First-principles data

When vanadium incorporated on the Al sublattice in rhombohedral aluminium trifluoride is calculated with r²SCAN, the distance from the V atom to its nearest neighbour, F (charge +1) is 1.83 Å, the displacement of the V atom from the lattice site (charge +1) is 0.01 Å, the distance from the V atom to its nearest neighbour, F (charge 0) is 1.93 Å, the displacement of the V atom from the lattice site (charge 0) is 0.00 Å, the distance from the V atom to its nearest neighbour, F (charge -1) is 2.03 Å and the displacement of the V atom from the lattice site (charge -1) is 0.00 Å.